Computed values

ScGe (space group Cmcm, no. 63)
functional: DFT-r2SCAN
λ_ep⟨(ħω)²⟩ in r²SCAN, including any correction for spin–orbit coupling: 141 meV²
logarithmic average phonon frequency ω_log in r2SCAN, including any spin-orbit correction: 19.9 meV

Sr2ZnWO6 (space group I4/m, no. 87)
functional: DFT-r2SCAN
r2SCAN Boltzmann-transport lattice thermal conductivity κ_l along the best-conducting direction at 300 K: 1.95 W/m·K

CuAl2S4 (space group Fd-3m, no. 227)
functional: DFT-r2SCAN
remark: the magnetic order is undecided
magnetization M: 0.00 Bohr magnetons per atom

TlTeS (space group P1, no. 1)
functional: HSEsol
average volume per atom: 29.7 Å3/atom

ZnSn2As2 (space group R-3m, no. 166)
functional: r2SCAN+rVV10
shear modulus μ: 20 GPa
Young's modulus: 53 GPa

CaYZn4 (space group Imm2, no. 44)
functional: r2SCAN, from the Fermi surface
average Drude plasma frequency: 4.33 eV

MgFeCr4O8 (space group F-43m, no. 216)
functional: r2SCAN+U
maximum longitudinal piezoelectric strain coefficient: 1.1 pC/N
maximum longitudinal piezoelectric stress coefficient: 0.20 C m⁻²
maximum effective transverse piezoelectric coefficient e31,f: 0.29 C m⁻²
hydrostatic piezoelectric charge coefficient: 0.1 pC/N
maximum shear-mode piezoelectric charge coefficient: 3.0 pC/N

Er3ScS6 (space group P21/m, no. 11)
functional: r2SCAN+rVV10
heat of formation: -2.37 eV/atom

SrSmFeO4 (space group I4mm, no. 107)
functional: HSE06 with independent particles, at long wavelengths
static birefringence Δn (HSE06, IPA): 0.000
long-wavelength refractive index (HSE06-IPA): 2.04

KCu2TaSe4 (space group Ama2, no. 40)
functional: r2SCAN+rVV10
incompressibility: 27 GPa

SrCaLaBiO6 (space group P21, no. 4), temperature: 300
functional: DFT-r2SCAN
r2SCAN Boltzmann-transport lattice thermal conductivity κ_l along the best-conducting direction at 300 K: 2.06 W/m·K
Tr(κ_L)/3 of the isotopically pure material at 300 K (BTE, r2SCAN functional): 2.00 W/m·K
4ph scattering rate Γ_4ph normalised by the total rate for heat-carrying modes at 300 K (BTE with r2SCAN force constants): 16.2 %
κ-weighted median phonon MFP (r2SCAN, BTE, 300 K): 36.2 nm
lattice thermal conductivity along the a axis at 300 K from the Boltzmann transport equation with r2SCAN: 1.98 W/m·K
lattice thermal cond. κ_latt ∥ b (T = 300 K, r2SCAN, Boltzmann eq.): 1.96 W/m·K

ZrTa2C3 (space group P-3m1), wavelength: 633, thickness: 10
functional: DFT-PBEsol
plasma energy (minimum over polarisation directions): 6.25 eV
E_p,mid/E_p,max of the three principal plasma energies: 0.99
optical reflectivity at a wavelength of 633 nm: 49 %
LSPR quality factor −ε′/ε″ (λ = 633 nm): 0.46
perceptual lightness L*: 63
red–green coordinate a*: 17

CaSmMgNbO6 (space group Pc)
functional: DFT-r2SCAN
remark: 4f moments left out
magnetization M: 0.00 Bohr magnetons per atom

Zr2Pd3Cd (space group P4mm, no. 99)
functional: DFT-r2SCAN
heat of formation: -0.66 eV/atom

Tm2Mo3Si4 (space group P21/c, no. 14)
functional: DFT-r2SCAN
incompressibility: 171 GPa

Hf2CuAl3 (space group R-3m), (10-14) surface
functional: r2SCAN+rVV10
E_surf: 2.27 J/m2

Cu3Ag2 (space group P4/nmm), (001) surface
functional: DFT-r2SCAN
E_surf: 1.01 J/m2

InGeSe3 (space group P-31m)
functional: DFT-HSE06
calculated band gap: 1.40 eV

chalcopyrite ZnGeP2(116) surface
functional: DFT-r2SCAN
E_surf: 0.97 J/m2

Ta4C3(0001) surface (space group R3m, no. 160)
functional: DFT-r2SCAN
E_surf: 2.81 J/m2

Ce5V2O12 (space group C2/m)
functional: r2SCAN+U
site magnetic moment (max.): 1.40 μ_B
spontaneous magnetization: 0.27 T
absolute DOS spin polarization at E_F: 100 %
energy of the lowest non-ferromagnetic order relative to the ferromagnetic state: 8 meV per magnetic atom

Ca3AlSb3 (space group Pnma)
functional: r2SCAN+rVV10
heat of formation: -1.02 eV/atom

Zr3Si(201) surface (space group P42/n, no. 86)
functional: DFT-r2SCAN
work function φ: 3.46 eV

SrAs2O6 (space group P-31m, no. 162)
functional: HSE06, on the structure from r2SCAN
HSE06 electronic dielectric constant: 3.16